DFT results

Calculations on manganese incorporated on the titanium sublattice (MnTi) in Al$_{16}$Rh$_7$Ti$_6$ in Fm$\bar{3}$m, no. 225 (sublattice concentration 1/6) with SOGGA yield an electronic density of states near the Fermi level (within about 0.4 eV) of 0.445 states/eV per atom.

Calculations on the (001) surface of HfPdAu2 in Pmmn (10.0 Å film) with DFT (LDA) yield a workfunction of 4.9 eV.

Calculations on Cd substituting for Mo in MoP2 in Cmc21 (1 in 12) with hybrid DFT (HSE06) (remark: doubtful: it includes the strain energy of another functional's geometry) yield a ΔE$_{sub}$ of 4.8 eV.

With DFT-PBEsol, we obtain for AuGaMg$_6$ in I4/mmm, no. 139 an electronic density of states near the Fermi level (within about 0.2 eV) of 0.335 states/eV per atom.

Calculations on cadmium incorporated on the titanium sublattice (CdTi) in Cr3Si-type PtTi$_3$ (sublattice concentration 1/24) with DFT (r2SCAN) yield an electronic density of states near the Fermi level (within about 0.4 eV) of 1.088 states/eV per atom.

With DFT-PBEsol, we obtain for In2BiSbO4 in P2/m (remark: doubtful) an electronic density of states near the Fermi level (within about 0.4 eV) of 0.181 states/eV per atom.

Calculations on an IrZr$_2$(101) slab in I4/mcm, no. 140 (8.5 Å thick film) with DFT-PBEsol yield a surface energy per unit area of 2.0 J/m².

Calculations on a neutral sulfur vacancy (VS) (site 5 of 6) in Cd$_4$S$_6$SeZn$_3$ in R3m, no. 160 (42-atom cell, μ$_i$ = μ$_i$(pure element)) with DFT (r2SCAN) yield an E$_{form}$ of 4.2 eV.

Calculations on Al$_2$NpPd$_5$ in I4/mmm, no. 139 with MS-PBEl (remark: not the ground state) yield an electronic density of states near the Fermi level (within about 0.4 eV) of 0.654 states/eV per atom, a spin polarization near the Fermi level of 62.02 % and a max. atomic spin moment m$_s$ of 3.322 μB.

With DFT (r2SCAN), we obtain for a HfMg$_3$Pd$_4$(110) slab in P4/mmm, no. 123 (4.6 Å thick film) an electronic density of states near the Fermi level (within about 0.2 eV) of 0.499 states/eV per atom.

With r2SCAN+SOC, we obtain for an AgPd$_2$Sc$_2$(100) slab in P4/mbm, no. 127 (14.7 Å thick film) (remark: doubtful) an electronic density of states near the Fermi level (within about 0.2 eV) of 0.729 states/eV per atom.

With HISS, we obtain for germanium incorporated on the arsenic sublattice (GeAs) in AsSb$_4$Te$_7$ in P$\bar{3}$m1, no. 164 (sublattice concentration 1/4) (remark: doubtful) an electronic density of states near the Fermi level (within about 0.4 eV) of 0.292 states/eV per atom.